{"compound": "I4/mmm MoSi2(110) on F-43m GaAs(110)", "method": "r2SCAN+rVV10", "remark": "this method failed a lab check: work of separation", "work of separation W_sep [J m⁻²]": 1.48}
{"compound": "Pmn21 WTe2(001) on Pa-3 PdAs2(100)", "method": "r2SCAN+rVV10", "work of separation W_sep [J m⁻²]": 0.47, "shortest interatomic distance across the interface [Å]": 3.10, "contact potential difference [eV]": -0.44}
{"compound": "tungsten(110)/yttrium monosilicide (010)", "method": "r2SCAN+rVV10", "work of separation W_sep [J m⁻²]": 2.81, "metal–substrate work of adhesion Wa (not exceeding 2σ_metal) [J m⁻²]": 2.81, "Young's contact angle [degrees]": 106, "interlayer distance at the interface [Å]": 1.85}
{"compound": "cubic zinc selenide (110) with a hexagonal chromium aluminum carbide (10-10) overlayer", "method": "r2SCAN+rVV10", "remark": "this method failed a lab check: work of separation", "work of separation W_sep [J m⁻²]": 0.89}